Computed values

At the PBEsol ΔSCF on r²SCAN+rVV10 geometries level, a C atom (in C12H15HfO; bonded to H, 2 C and Hf; one of 8 alike) of the adsorbed product of the step O-Hf(MeCp)2(OMe)* + H2O → O-Hf(MeCp)2(OH)* + MeOH (earlier: Hf(MeCp)2Me(OMe) binds at O-H and loses Me as CH4) on SiO2(101) (α-cristobalite, single SiOH: 4.9 nm⁻²) (surface coverage 0.61 nm⁻²) (remark: its lab check passed, but had no case like this; the product may have lower forms) shows a core-level C 1s binding energy (from the vacuum level of the adsorbate-free surface, calibrated to one measured line) of 290.28 eV.